{"compound": "GaZn2AgS4", "system": "(100) film, ~11 Å slab cut parallel to {110} of the tetragonal parent structure, with O occupying the outermost S sites", "method": "HSE", "theoretical direct band gap [eV]": 3.066}